Cu2SnTe3 in #44 | DFT (r2SCAN) | average volume per atom: 28.7 Å^3/atom